DFT results

Sr3Al3TaSi2O14 (P321) by r²SCAN → average volume per atom 13 Å³ per atom